Formula; Case; Functional; Remark; Result
Ir(EtCp)(chd) adsorbed on Ir(211) precovered with 7.7 O per nm²; 1.82 nm² cell, chd: 1,3-cyclohexadiene; r2SCAN+rVV10//rev-vdW-DF2; "the same calculation in rev-vdW-DF2 missed its lab check on clean surfaces; an adsorbate's ring lies on the surface, and has nearly left its metal"; "Ead (negative = bound) -3.32 eV; adsorption energy penalty vs. the clean surface (positive = weaker binding) 2.36 eV"
SiHCl3 adsorbed on Ru/Si-terminated CsCl-type RuSi(110) precovered with 3.1 PF3 per nm²; 0.97 nm² cell; optB88-vdW//rev-vdW-DF2; the same calculation in rev-vdW-DF2 missed its lab check on clean surfaces; Ead (negative = bound) -0.62 eV
PH3/fluorinated hexagonal La2O3(0001), 15.0 nm⁻² F; intact molecule, surface coverage 0.83 nm^-2; ωB97M-V//r2SCAN+rVV10; "not checked against measurements; one of several forms of this termination; the surface is metastable, as it has a lower form"; energy of adsorption, negative when adsorption is favorable -0.46 eV
B2H6 adsorbed on hydroxylated bixbyite In2O3(111), with 3.4 bridging OH per nm²; coverage 0.56 per nm², intact; RPBE-D3//r2SCAN+rVV10; "not checked against measurements; at best metastable, as a reacted form is lower in r2SCAN+rVV10"; energy of adsorption, negative when adsorption is favorable -0.32 eV
C2H4 on C-type (bixbyite) Y2O3(111) after fluorination to 3.1 bridging F per square nanometre; intact molecule, surface coverage 0.52 nm^-2; RPBE-D3//r2SCAN+rVV10; not checked against measurements; energy of adsorption, negative when adsorption is favorable -0.55 eV
O2 on the GaAs(100) 2×2 reconstruction, As-dimer terminated, one H per dimer; intact molecule, surface coverage 0.78 nm^-2; HSE06-D3//r2SCAN+rVV10; "not checked against measurements; a bond of the surface opens"; energy of adsorption, negative when adsorption is favorable -0.90 eV
acetic acid adsorbed on bare monoclinic ZrO2(001); coverage 0.93 per nm², intact; ωB97M-V//r2SCAN+rVV10; "the surface is metastable, as it has a lower form; a bond of the surface opens"; energy of adsorption, negative when adsorption is favorable -2.90 eV
RuO4 adsorbed on hydroxylated wurtzite ZnO(0001), with 5.6 bridging OH per nm²; coverage 0.92 per nm², intact; r2SCAN+rVV10 in VASP; "not checked against measurements; the gap nearly closes, so it's sensitive to the cell and method; the slab has an unscreened polarization field; a bond of the surface opens"; energy of adsorption, negative when adsorption is favorable -1.21 eV
W(NtBu)2(NMe2)2 adsorbed on hydroxylated β-Ga2O3(010), with 5.8 terminal OH and 5.8 bridging OH per nm²; intact molecule, surface coverage 0.49 nm^-2; RPBE-D3//r2SCAN+rVV10; "not checked against measurements; at best metastable, as a reacted form is lower in r2SCAN+rVV10"; energy of adsorption, negative when adsorption is favorable -1.26 eV
HCl adsorbed on the H-precovered (15.4 nm⁻²), Co/Si-terminated CoSi(100) surface; cell cross-section 1.17 nm^2; optB88-vdW//rev-vdW-DF2; the same calculation in rev-vdW-DF2 missed its lab check on clean surfaces; Ead (negative = bound) -0.33 eV
AlH2(iPr-amd) adsorbed on Al/Cu-terminated η2-CuAl(001) (axes b < c < a); iPr-amd: N,N'-diisopropylacetamidinate; RPBE//rev-vdW-DF2; the same calculation in rev-vdW-DF2 missed its lab check; "Ead (negative = bound) -0.49 eV; E_f (vs. Al(s), CH4(g), NH3(g), H2(g)) 7.45 eV"
MoCl4 adsorbed on Si-terminated Mo3Si(110) precovered with 7.4 Cl per nm²; cell cross-section 1.35 nm^2; RPBE//rev-vdW-DF2; "the same calculation in rev-vdW-DF2 missed its lab check on clean surfaces; the layer rearranges into a higher form than its reference, and a lower one may exist"; Ead (negative = bound) 2.22 eV